Within DFT (r2SCAN), a defect pair of a vacancy on the Al sublattice and a C interstitial in Al8Mo3 (C2/m) (vacancy on the 4i Al site whose nearest neighbor is Mo at 2.55 Å, cell with β = 101°) (remark: not checked against measurements) is found to have a formation energy relative to the most stable C site in the extreme Al-rich limit, where a native defect has zero formation energy of 1.17 eV, a formation energy relative to the most stable C site in the extreme Mo-rich limit, where a native defect has zero formation energy of 0.13 eV and a formation energy relative to the most stable C site, at the midpoint of the chemical potential range of 0.65 eV.

A defect pair of a vacancy on the Ti sublattice and a C interstitial in Al3Ti (titanium trialuminide) (I4/mmm) (D022 structure) was studied in DFT (r2SCAN) (remark: not checked against measurements; probably only metastable against splitting into two defects), where its formation energy relative to the most stable C site in the extreme Al-rich limit, where a native defect has zero formation energy equals 0.91 eV, its formation energy relative to the most stable C site in the extreme Ti-rich limit, where a native defect has zero formation energy equals 2.90 eV and its formation energy relative to the most stable C site, at the midpoint of the chemical potential range equals 1.90 eV.

A defect pair of a vacancy on the Al sublattice and a C interstitial in HfAl (Cmcm) (in a hole beside the vacant site) was studied in DFT-PBEsol (remark: not checked against measurements; a lower pair with a displaced host atom isn't counted), where its formation energy relative to the most stable C site in the extreme Hf-rich limit, where a native defect has zero formation energy equals 1.51 eV, its formation energy relative to the most stable C site in the extreme Al-rich limit, where a native defect has zero formation energy equals 2.67 eV and its formation energy relative to the most stable C site, at the midpoint of the chemical potential range equals 2.09 eV.